DFT results

* monolayer HfSe2 on a polar monolayer of α-In2Se3-type In2Te3, 2×2 on √3×√3 cells, rotated by 30°, the polar layer strained to fit, the polar layer's dipole towards HfSe2, which lies on its fourfold side: r²SCAN+rVV10 (remark: not checked against measurements; rough, as the gap is nearly or fully closed) valence band offset (HfSe2's edge minus the polar layer's) -0.908 eV, valence band edge of HfSe2 relative to the vacuum below the polar layer -6.710 eV, conduction band offset (HfSe2's edge minus the polar layer's) -0.983 eV, conduction band edge of HfSe2 relative to the vacuum below the polar layer -5.785 eV